DFT results

[r2SCAN meta-GGA] Y2Pd2Al [Immm]: unscreened plasma frequency = 4.08 eV, Fermi velocity vF (rms) = 4.82 ×10⁵ m/s, ρλ = 15.7 ×10⁻¹⁶ Ω m², lowest Drude plasma frequency = 2.63 eV, maximum plasma energy ħω_p = 5.24 eV, ρ0λ along the best axis = 11.0 ×10⁻¹⁶ Ω m²